DFT results

[r2SCAN+rVV10] a free-standing (010) film of 8 cation layers cut from non-polar orthorhombic (Pbcn) HfO2, indexed on a 4.9 × 5.7 × 5.2 Å cell, bare (remark: the same calculation in HSE06 missed its lab check; the k-mesh can miss a band edge): IP (bulk VBM, average of both sides) = 7.81 eV
[r2SCAN+rVV10] slab model of the orthorhombic Pbcn ZrO2 (101) surface (free-standing, 5 cation layers), Miller indices referred to a 5.0 × 5.6 × 5.2 Å cell, clean surface (remark: not checked against measurements; the Pbcn crystal isn't quite a minimum; the film left that phase as it relaxed, and what it became depends on the search; the k-mesh can miss a band edge): depth of the valence band maximum below the higher of the two surface vacuum levels = 6.99 eV, ionization potential (IP) at the face with the lower vacuum level = 6.05 eV, EA (higher-vacuum-level surface) = 3.14 eV, EA (lower-vacuum-level face) = 2.20 eV, theoretical bandgap (counting any surface states) = 3.85 eV
[one-shot HSE06 on r2SCAN+rVV10 orbitals and geometries] slab model of the monoclinic Hf0.5Zr0.5O2 (-111) surface (P21/c, free-standing, 5 cation layers), alternating Hf/Zr layers, NH substituted for O at 4 site(s) per 44 Å² cell on each side (remark: not checked against measurements; sensitive to the arrangement of H; the k-mesh can miss a band edge): depth of the valence band maximum below the higher of the two surface vacuum levels = 5.48 eV, ionization potential (IP) at the face with the lower vacuum level = 5.06 eV, EA (higher-vacuum-level surface) = 1.15 eV, EA (lower-vacuum-level face) = 0.73 eV, theoretical bandgap (counting any surface states) = 4.33 eV